Calculated properties

Calculations on C on O's site next to N on O's site in alpha-Al2O3 [R-3c] (charge -1, atom: Al with 4 O at 1.82 to 2.29 Å, 1 N at 1.83 Å and 1 C at 1.94 Å, 1.8 Å from the defect) with r²SCAN ΔSCF (remark: such values missed their lab check, which had only other elements) yield an Al 2p XPS chemical shift relative to the defect-free host of -1.84 eV, an initial-state contribution to the Al 2p core-level shift relative to the perfect crystal of -1.61 eV and a screening contribution to the Al 2p binding-energy shift with respect to the pristine crystal of -0.23 eV.
With PBEsol ΔSCF on r²SCAN geometries, we obtain for Ga on Al's site in wurtzite AlN [P63mc] (charge 0, atom: Al with 4 N at 1.88 to 1.90 Å, 3.1 Å from the defect) (remark: such values missed their lab check, which had only other elements) an Al 2p XPS chemical shift relative to the defect-free host of -0.03 eV.
Calculations on an Al atom (bonded to 4 O at 1.74 to 1.83 Å; 3.4 Å from the defect's centre; 1.9 Å into the amorphous Al2O3 from the interface at the N face (000-1) of Al0.25Ga0.75N) at an O vacancy (charge +2; 2.9 Å into the amorphous Al2O3 from the interface at the N face (000-1) of Al0.25Ga0.75N) in a stack of Al₂O₃-covered Al₀.₂₅Ga₀.₇₅N(0001) with r²SCAN ΔSCF on HSE06 geometries (remark: atoms' shifts narrowly missed their lab check; one small model of the interface; the glass has partly ordered; includes a wider rearrangement of the stack; atoms move off their sites; the frozen core made Al's shifts 12% off in test molecules; includes this model's interface dipole) yield an Al 2p XPS chemical shift relative to the average binding energy inside defect-free Al₀.₂₅Ga₀.₇₅N of 2.85 eV.
Calculations on an Al atom (bonded to 3 O at 1.76 to 1.78 Å and 1 N at 1.82 Å; bonded to the added N; 0.5 Å into the amorphous Al2O3 from the interface) at an O vacancy with added NH (charge 0; 1.2 Å into the amorphous InGaZnO4 from the interface) in a stack of a-Al₂O₃/a-InGaZnO₄ stack with r²SCAN ΔSCF on HSE06 geometries (remark: atoms' shifts narrowly missed their lab check; one small model of the interface; the frozen core made Al's shifts 12% off in test molecules) yield an Al 2p BE shift (reference: mean peak position inside the amorphous Al₂O₃, defect absent) of -0.44 eV.
With r²SCAN ΔSCF on HSE06 geometries, we obtain for an Al atom (bonded to 4 O at 1.74 to 1.85 Å; 2.1 Å from the defect's centre; 4.1 Å into the amorphous Al2O3 from the interface at the Ga face (0001) of GaN) at an O vacancy (charge +2; 3.6 Å into the amorphous Al2O3 from the interface at the Ga face (0001) of GaN) in a stack of Al₂O₃-covered GaN(0001) (remark: atoms' shifts narrowly missed their lab check; one small model of the interface; the glass has partly ordered; includes a wider rearrangement of the stack; the frozen core made Al's shifts 12% off in test molecules) an Al 2p BE shift (reference: mean peak position inside the amorphous Al₂O₃, defect absent) of 1.26 eV.
Calculations on Al on Si's site next to S on Si's site in diamond cubic Si [Fd-3m] (charge +1, atom: Al with 3 Si at 2.41 to 2.42 Å and 1 S at 2.49 Å, part of the defect) with r²SCAN ΔSCF (remark: such values missed their lab check, which had only other elements; one k-point can split like atoms by about 0.3 eV) yield an Al 2p BE shift referenced to the aluminum-on-silicon defect with charge -1 of 1.63 eV, an initial-state Al 2p binding-energy shift with respect to the Al_Si defect with charge -1 of 1.52 eV and a final-state component of the Al 2p CLS (vs. Al_Si with q = -1) of 0.11 eV.
Calculations on an Al atom (bonded to 4 O at 1.71 to 1.82 Å; 2.8 Å from the defect's centre; 3.0 Å into the amorphous Al2O3 from the interface) at an O vacancy with added H (charge +1; 0.3 Å into the amorphous Al2O3 from the interface) in a stack of a-Al₂O₃/a-SiO₂ stack with PBEsol ΔSCF on HSE06 geometries (remark: atoms' shifts narrowly missed their lab check; one small model of the interface; includes a wider rearrangement of the stack; the frozen core made Al's shifts 12% off in test molecules) yield an Al 2p binding energy shift with respect to the same atom without the defect of 1.26 eV, an initial-state component of the Al 2p CLS vs. the same atom in the defect-free cell of 1.32 eV and a core-hole screening contribution to the Al 2p shift with respect to the same atom in the absence of the defect of -0.06 eV.
Calculations on an Al atom (bonded to 4 O at 1.73 to 1.79 Å; 5.0 Å into the amorphous Al2O3 from the electrode's outer plane) in a stack of sandwich of non-crystalline Al₂O₃ between TiN(001) slabs (oxygen content raised by 5.2 atoms per nm²) with LAK ΔSCF on r²SCAN geometries (remark: atoms' shifts narrowly missed their lab check; one small model of the interface; the stack has a lower, rebuilt form; the shift's zero is unsure by a few tenths of an eV; the frozen core made Al's shifts 12% off in test molecules) yield a ΔBE(Al 2p) vs. the mean in amorphous Al₂O₃ at 3–5.5 Å from the metal of 0.62 eV.
With r²SCAN ΔSCF, we obtain for a nearest-neighbor Al_Hf–Al_Zr pair in ordered Hf₀.₅Zr₀.₅O₂ [Pc] (polar orthorhombic phase, Hf and Zr in alternate (001) planes, charge -2, atom: Al with 6 O at 1.88 to 2.16 Å, part of the defect) (remark: such values missed their lab check, which had only other elements) an Al 2p BE shift referenced to the aluminum-on-hafnium defect with charge -1 of -0.42 eV, an initial-state Al 2p binding-energy shift with respect to the Al_Hf defect with charge -1 of -0.45 eV and a final-state component of the Al 2p CLS (vs. Al_Hf with q = -1) of 0.03 eV.
Calculations on a nearest-neighbor Al_Ga–Al_Zn pair in IGZO [P2/m] (Ga and Zn ordered in rows, charge +1, atom: Al with 5 O at 1.79 to 2.22 Å, part of the defect) with PBEsol ΔSCF on r²SCAN geometries (remark: such values missed their lab check, which had only other elements) yield an Al 2p BE shift referenced to the aluminum-on-gallium defect with charge 0 of 0.59 eV.
Calculations on an Al atom (bonded to 3 O at 1.80 to 1.91 Å, 1 W at 2.65 Å and 1 Al at 2.81 Å; 2.4 Å into the amorphous Al2O3 from the electrode's outer plane) in a stack of amorphous Al₂O₃ MIM capacitor with W(110) electrodes with PBEsol ΔSCF on r²SCAN geometries (remark: atoms' shifts narrowly missed their lab check; one small model of the interface; the stack has a lower, rebuilt form; the shift's zero is unsure by a few tenths of an eV; the frozen core made Al's shifts 12% off in test molecules) yield a ΔBE(Al 2p) vs. the mean in amorphous Al₂O₃ at 3–5.5 Å from the metal of -1.69 eV, an Al 2p binding energy shift due to initial-state effects, relative to the mean over Al atoms in the amorphous Al₂O₃ lying 3 to 5.5 Å from the metal of -0.91 eV and a final-state (relaxation) component of the Al 2p chemical shift referenced to the mean peak position in amorphous Al₂O₃ at 3 to 5.5 Å from the metal of -0.78 eV.
Calculations on an Al atom (bonded to 5 O at 1.80 to 2.10 Å; 4.1 Å from the defect's centre; 3.1 Å into the amorphous Al2O3 from the interface) at an O vacancy with added 2 H (charge +4; 0.3 Å into the amorphous InGaZn4O7 from the interface) in a stack of a-Al₂O₃/a-InGaZn₄O₇ stack with r²SCAN ΔSCF on HSE06 geometries (remark: atoms' shifts narrowly missed their lab check; one small model of the interface; includes a wider rearrangement of the stack; atoms move off their sites; the passivant doesn't stay bonded at the defect; the frozen core made Al's shifts 12% off in test molecules) yield an Al 2p binding energy shift with respect to the same atom without the defect of 1.81 eV.